Calculated properties

| Compound | Symmetry | System | experiment | Theory | Remark | Result |
|---|---|---|---|---|---|---|
| Heusler ZrCo2Al | - | Pb-for-Al substitution, 1 out of 8 | - | r²SCAN+rVV10 | - | N(E) within ~0.4 eV of E_F 0.414 states/eV per atom; spin polarization near the Fermi level 56.41 %; total magnetization of the cell 9.005 μ_B; largest on-site spin moment 0.936 μ_B |
| Hf2Mo2C3 | P-1, triclinic | - | - | HSE06 | - | N(E) within ~0.4 eV of E_F 0.329 states/eV per atom |
| Au2PdSn | I-4m2, tetragonal | Cd-for-Pd substitution, 1 out of 8 | - | PBEsol | doubtful | N(E) within ~0.4 eV of E_F 0.404 states/eV per atom |
| orthorhombic strontium stannate | Pnma, orthorhombic | - | a = 4.033 Å (perovskite, on the paper's own axes) | PBEsol | - | lattice parameter a 5.738 Å; lattice parameter b 8.077 Å; unit-cell edge length c 5.706 Å |
| FrRbO4 | C2/m, monoclinic | (010) slab, 6.4 Å thick film | - | r²SCAN | - | surface energy σ 0.28 J/m^2 |
| LaCrSe3 | Pnma | (010) surface, 3.9 Å film | - | HSE06 | doubtful: it includes the strain energy of another functional's geometry | surface energy σ 0.54 J/m^2 |
| SrMgAg2Zn2 | P-3m1, trigonal | (11-20) slab, 4.5 Å thick film | - | r²SCAN | - | surface energy σ 0.89 J/m^2 |
| LaSeO3F | P2_1/m, monoclinic | (001) slab, 20.1 Å thick film | - | HSE06 | - | conduction band minimum below the vacuum level 0.89 eV |
| La5As2P2Sb | C2/m, monoclinic | - | - | PBEsol | - | E_form -1.47 eV atom⁻¹ |
| Bi4Sb2SeTe8 | Cm | sheet, 2 layers | - | rev-vdW-DF2 | doubtful | ionisation energy 5.29 eV |
| WTi3O8 | Pmm2, orthorhombic | neutral F at an interstitial site, 24-atom cell, μ_i = μ_i(pure element) | - | PBEsol | doubtful | E_f -3.45 eV |
| LiMnF4 | P21/c | - | - | r²SCAN+rVV10 | - | largest on-site spin moment 3.424 μ_B |